Sn4CuAu3 (C2/m, monoclinic), (100) surface plane, 5.4 Å thin film by SevenNet-l3i5 (machine-learned potential) => surface energy per unit area 0.56 J m-2
In2Sc3N5 (C2/m, monoclinic), (100) surface plane, 9.3 Å thin film by PET-MAD-S 1.6 (machine-learned potential) => surface energy per unit area 3.07 J m-2
HfSi (hafnium monosilicide) (P6_3/mmc, hexagonal), (11-20) surface plane, 9.3 Å thin film by DFT (PBEsol) (remark: doubtful: it includes the strain energy of another functional's geometry) => surface energy per unit area 1.82 J m-2
CuPt-ordered Ga2PAs, (11-20) surface plane, 6.0 Å thin film by MACE-MPA-0 (machine-learned potential) => surface energy per unit area 0.64 J m-2
ZnSiN2 (zinc silicon nitride) (P3m1, trigonal), (11-20) surface plane, 7.7 Å thin film by DFT (PBE) => surface energy per unit area 0.94 J m-2
CoMnP (Pnma, orthorhombic), (010) surface plane, 3.4 Å thin film by DFT (PBE) => surface energy per unit area 2.06 J m-2
Si2CGe (P3m1), (11-20) surface, 8.5 Å film by DFT (PBEsol) => surface energy per unit area 0.39 J m-2
Si2P2O (Cmc2_1, orthorhombic), (010) surface plane, 12.7 Å thin film by DFT (PBEsol) (remark: doubtful: it includes the strain energy of another functional's geometry) => surface energy per unit area 0.82 J m-2
GaInS3 (Cm, monoclinic), (010) surface plane, 3.8 Å thin film by PBE+D3 (remark: doubtful: it includes the strain energy of another functional's geometry) => surface energy per unit area 0.41 J m-2
CoMnTaSc (P4mm, tetragonal), (110) surface plane, 4.3 Å thin film by DFT (PBE) (remark: doubtful: it includes the strain energy of another functional's geometry) => surface energy per unit area 2.03 J m-2
rock-salt PbSe (Fm-3m), (001) surface, 15.6 Å film by DFT (PBE) => surface energy per unit area 0.19 J m-2
InSb (indium antimonide), (110) surface plane, 7.0 Å thin film by DFT (PBE) => surface energy per unit area 0.38 J m-2
ZrSiO4 (I41/amd), (110) surface, 7.0 Å film by DFT (PBEsol) => surface energy per unit area 1.28 J m-2
TiZrSi2 (Pmc2_1, orthorhombic), (010) surface plane, 15.5 Å thin film by DFT (PBEsol) (remark: doubtful: it includes the strain energy of another functional's geometry) => surface energy per unit area 2.54 J m-2
In2Au (Fm-3m, cubic), (111) surface plane, 3.9 Å thin film by DFT-LDA (remark: doubtful: it includes the strain energy of another functional's geometry) => surface energy per unit area 0.64 J m-2
ZnSiBi2 (R3m), (11-20) surface, 9.0 Å film by PET-MAD-S 1.6 (machine-learned potential) => surface energy per unit area 0.40 J m-2
wurtzite CdS (P63mc), (11-20) surface, 12.4 Å film by PET-OMat-S (machine-learned potential) => surface energy per unit area 0.32 J m-2
NbTiGe2 (Cmmm, orthorhombic), (010) surface plane, 9.4 Å thin film by DFT (PBEsol) => surface energy per unit area 1.25 J m-2
SnS2 (Fd-3m), (001) surface, 10.6 Å film by PET-MAD-S 1.6 (machine-learned potential) => surface energy per unit area 0.42 J m-2
CuPt-ordered AlInP2 (R3m, rhombohedral), (11-20) surface plane, 6.1 Å thin film by r2SCAN meta-GGA (remark: doubtful: it includes the strain energy of another functional's geometry) => surface energy per unit area 0.88 J m-2
Pb2Pd (I4/mcm, tetragonal), (101) surface plane, 6.8 Å thin film by r2SCAN meta-GGA (remark: doubtful: it includes the strain energy of another functional's geometry) => surface energy per unit area 0.59 J m-2
B27 titanium monosilicide, (100) surface plane, 9.7 Å thin film by PET-OMAD-S (machine-learned potential) => surface energy per unit area 2.50 J m-2
CdPdCa2 (Amm2, orthorhombic), (010) surface plane, 8.3 Å thin film by DFT (PBE) => surface energy per unit area 0.61 J m-2
AlNaSi (P4/nmm, tetragonal), (100) surface plane, 10.2 Å thin film by r2SCAN meta-GGA (remark: doubtful: it includes the strain energy of another functional's geometry) => surface energy per unit area 0.71 J m-2
BiLiMg (F-43m, cubic), (110) surface plane, 4.6 Å thin film by r2SCAN meta-GGA (remark: doubtful: the cells may differ in a second way, such as a distortion that only some of them made, so their differences needn't come from the stated change) => surface energy per unit area 0.15 J m-2
Al6CuRu2 (C2/m, monoclinic), (100) surface plane, 4.2 Å thin film by DFT (PBEsol) => surface energy per unit area 1.68 J m-2
MoB4 (Immm), (110) surface, 7.6 Å film by DFT (PBE) (remark: doubtful: it includes the strain energy of another functional's geometry) => surface energy per unit area 2.00 J m-2
HT-clinoenstatite magnesium metasilicate, (001) surface plane, 5.0 Å thin film by revPBE (remark: doubtful: it includes the strain energy of another functional's geometry) => surface energy per unit area 0.95 J m-2
GaIn4Sb5 (R3m, rhombohedral), (11-20) surface plane, 9.3 Å thin film by MACE-MPA-0 (machine-learned potential) => surface energy per unit area 0.38 J m-2
Ga2CO (P3m1, trigonal), (11-20) surface plane, 5.0 Å thin film by DFT (PBE) => surface energy per unit area 1.17 J m-2
rock-salt NaBr (Fm-3m), (110) surface, 8.4 Å film by DFT (PBEsol) => surface energy per unit area 0.29 J m-2 [experiment: NaBr (Fm-3m): surface energy = 0.178 J/m² ((001) face, extrapolated to 0 K, cleavage or contact angle)]
ZnMgO2 (R-3m, rhombohedral), (11-20) surface plane, 6.1 Å thin film by DFT-LDA (remark: doubtful: it includes the strain energy of another functional's geometry) => surface energy per unit area 2.25 J m-2